Calculated properties

When an ordered monolayer of the thiol C12H10S (R-SH → RS* + H*, R = biphenyl-4-yl, H* on a surface anion) on bare monoclinic WO3(001) is calculated with r2SCAN+rVV10 on rev-vdW-DF2 geometries (remark: not checked against measurements; a small difference, which magnifies errors; at one density or more, protons moved, so the layer isn't quite the equation's product), the differential reaction energy per molecule from 1.84 to 3.69 molecules/nm² (negative = favorable) is -1.6 eV. When an O atom (bonded to 2 Si at 1.70 to 1.78 Å and 1 Al at 1.98 Å; 0.7 Å into the amorphous Si3N4 from the interface) in a stack of a-Al2O3 on a-Si3N4 is calculated with HSE06 ΔSCF (remark: atoms' shifts narrowly missed their lab check; one small model of the interface; the band offset between the layers probably has the wrong sign), the O 1s core-level shift with respect to the mean binding energy in the a-Al2O3 interior is 1.57 eV. We ran HSE06-D3(BJ)//r2SCAN+rVV10 on the reaction O-[C3H9Si]* + Hf(MeCp)2Me(OMe) → O-Hf(MeCp)2(OMe)* + [C3H9Si]Me (Hf(MeCp)2Me(OMe) = methoxo(methyl)bis(methylcyclopentadienyl)hafnium) at a full inhibitor layer of (dimethylamino)trimethylsilane (bound by SiMe3(NMe2) + H* → SiC3H9* + C2H7N; 2.8 per nm²), less one molecule per cell, on amorphous SiO2 with 4.1 OH per nm² (1.45 nm² cell) (remark: not checked against measurements; one patch of a glass that a learned potential made; the separated products may be too high; the slab has a lower form) and found that its reaction energy from the separated reactants to the separated products is -0.33 eV. We ran r2SCAN with HSE06 band edges on a Gd_Si center in beta-silicon nitride (remark: this method missed its lab check on levels) and found that its ZPL (e⁻ capture at q = 0) is 4.36 eV, its reorganisation energy λ for electron capture by a centre of charge 0 is 1.51 eV and its emission linewidth at 300 K for electron capture by the 0 charge state is 0.83 eV. We ran DFT (r2SCAN) on the tetragonal (P42/nmc) phase of Hf0.5Zr0.5O2 doped with Sr on 6.25% of cation sites, with 3.12% of the O sites vacant for charge compensation (relaxed lattice parameters and positions (zero stress), one Hf15Zr15Sr2O62 SQS, no configurational averaging) (remark: the same calculation in r2SCAN+rVV10 missed its lab check; the tetragonal cell is distorted, and is tetragonal only on average) and found that its relative energy with respect to the ferroelectric Pca2_1 phase is -18.7 meV per formula unit. When (Y, Ta):Hf0.5Zr0.5O2, antipolar orthorhombic Pbca, Y/(all cations) = 6.25%, Ta/(all cations) = 6.25% (relaxed lattice parameters and positions (zero stress), one Hf14Zr14Y2Ta2O64 SQS, no configurational averaging) is calculated with r2SCAN+rVV10 (remark: not checked against measurements), the relative energy with respect to the ferroelectric Pca2_1 phase is -16.9 meV per formula unit. When an O atom (neighbours Ga at 1.87 Å (which has 4 O), Zn at 1.88 Å (4 O), In at 2.07 Å (3 O); 3.45 Å from the defect) at an O vacancy holding one H (charge 0; as H on metal; the missing O was bonded to 2 Ga and 2 Zn; nearest metals Ga at 1.7 Å, Zn at 2.5 Å, Ga at 2.9 Å, In at 3.3 Å and Zn at 3.5 Å) in amorphous InGaZnO4 of low density (5.24 g/cm³) is calculated with DFT (r2SCAN) (remark: not checked against measurements; a learned potential made the glass; this form is never the stable one in HSE06), the one-third of the trace of the ¹⁷O hyperfine tensor is -48.6 MHz, the ¹⁷O hyperfine tensor eigenvalue closest to zero is -38.9 MHz, the ¹⁷O hyperfine tensor eigenvalue of second-largest magnitude is -39.2 MHz and the principal ¹⁷O hyperfine coupling constant of largest magnitude is -67.6 MHz. When C54 TiSi2 with Sb substituted on Si sites at the (113) twin boundary (in place of one silicon atom 3.5 Å off the boundary plane, one impurity atom per 0.72 nm², indexed with a < b < c) is calculated with DFT (r2SCAN) (remark: not checked against measurements), the E_seg relative to a substitutional site in bulk TiSi2 (negative if bound) is 0.04 eV.